First-principles data

When NaAgZnS2 (P3m1) is calculated with GGA-PBEsol, the frequency of the lowest Γ-point optical mode (negative values denote imaginary frequencies) is 35.32 1/cm.
We ran GGA-PBEsol on CaMgTe2 (R-3m) and found that its frequency of the lowest Γ-point optical mode (negative values denote imaginary frequencies) is 81.17 1/cm, its mean electronic dielectric constant ε_∞ is 7.674, its polarization-averaged long-wavelength refractive index is 2.770 and its birefringence Δn (n_e − n_o) is 0.013.
We ran r2SCAN meta-GGA on zincblende mercury telluride (-1.5% uniaxial strain along [110]) and found that its frequency of the lowest Γ-point optical mode (negative values denote imaginary frequencies) is 101.2 1/cm.
When LaAuZnGa2 (I-4m2) (on the lattice of LaCuZnGa2) is calculated with HSEsol, the frequency of the lowest Γ-point optical mode (negative values denote imaginary frequencies) is 48.48 1/cm.
We ran GGA-PBEsol on Fr2WOCl5 (I4mm) (at 8 GPa) and found that its frequency of the lowest Γ-point optical mode (negative values denote imaginary frequencies) is 50.26 1/cm.
We ran GGA-PBEsol on Ba2CrO4 (I4/mmm) (on the lattice of Ba2MoO4) and found that its frequency of the lowest Γ-point optical mode (negative values denote imaginary frequencies) is -76.71 1/cm.
We ran MACE-MPA-0+D3(BJ) (machine-learned potential) on AuAlS2 (P42/m) and found that its frequency of the lowest Γ-point optical mode (negative values denote imaginary frequencies) is 48.54 1/cm.
When ordered Mg0.5Hg0.5S (Cm) is calculated with GGA-PBEsol, the frequency of the lowest Γ-point optical mode (negative values denote imaginary frequencies) is 47.34 1/cm, the mean electronic dielectric constant ε_∞ is 7.343, the directionally averaged lattice thermal conductivity κ_L at 300 K is 1.975 W/m·K, the isotopically pure lattice thermal conductivity κ_pure at 300 K, averaged over x, y and z is 1.983 W/m·K and the polarization-averaged long-wavelength refractive index is 2.710.
When M-YTaO4 (C2/c) (at 1.5 GPa) is calculated with HSE06 hybrid DFT, the frequency of the lowest Γ-point optical mode (negative values denote imaginary frequencies) is 119.1 1/cm.
When Ni7Al (I4/mmm) (-1.5% biaxial strain in the (100) plane) is calculated with r2SCAN meta-GGA, the frequency of the lowest Γ-point optical mode (negative values denote imaginary frequencies) is 153.8 1/cm.
When ordered Cs0.5Li0.5Cl (P4/nmm) is calculated with GGA-PBEsol, the frequency of the lowest Γ-point optical mode (negative values denote imaginary frequencies) is 33.15 1/cm.
We ran GGA-PBEsol on KSbSe2 (C2/c) and found that its frequency of the lowest Γ-point optical mode (negative values denote imaginary frequencies) is 42.05 1/cm.
When W3S8O (Cmmm) (at 8 GPa) is calculated with HSE06 hybrid DFT, the frequency of the lowest Γ-point optical mode (negative values denote imaginary frequencies) is -487.2 1/cm.
We ran r2SCAN meta-GGA on CsCu2BiCl6 (R-3) (-2% uniaxial strain along [0001]) and found that its frequency of the lowest Γ-point optical mode (negative values denote imaginary frequencies) is 23.79 1/cm, its mean electronic dielectric constant ε_∞ is 3.322, its polarization-averaged long-wavelength refractive index is 1.823 and its birefringence Δn (n_e − n_o) is -0.314.
When ordered In0.5Ga0.5P0.25Sb0.75 (Cm) (at 1.5 GPa) is calculated with SevenNet-l3i5 (machine-learned potential), the frequency of the lowest Γ-point optical mode (negative values denote imaginary frequencies) is 38.93 1/cm.
We ran rVV10 on Sn2Cd3SeTe4 (R-3m) and found that its frequency of the lowest Γ-point optical mode (negative values denote imaginary frequencies) is 25.11 1/cm.